{"formula": "LiCa2PSe", "sg": "P4/mmm", "case": "-3% biaxial strain in the (001) plane", "xc": "LDA", "volume per atom [Å^3/atom]": 23.1}
{"formula": "SrAg2S2", "sg": "No. 139", "xc": "PBEsol", "remark": "without LO-TO splitting", "maximum zone-center phonon frequency (no LO-TO splitting) [1/cm]": 271}